Simulation summary

crystal & symmetry & case & method & result \\
\hline
Sn$_{3}$CuAu$_{2}$ & R$\bar{3}$c, rhombohedral & - & r2SCAN meta-GGA & atomic volume 21.6 Å^3/atom \\
ScZn$_{3}$AlO$_{6}$ & R3m, rhombohedral & external pressure of 3 GPa & DFT (PBEsol) & calculated electronic band gap 2.09 eV \\
Li2BaSnSTeSe2 & Cm & - & MACE-MPA-0 (machine-learned potential) & atomic volume 28.7 Å^3/atom \\
NbCo$_{4}$Ge$_{3}$ & I4/mmm, tetragonal & - & rMS-RPBEl & density of states within about 0.2 eV of the Fermi energy 0.560 states/eV per atom; spin polarization ratio near the Fermi energy 21.03 %; largest single-site spin moment (m$_{max}$) 0.737 Bohr magnetons \\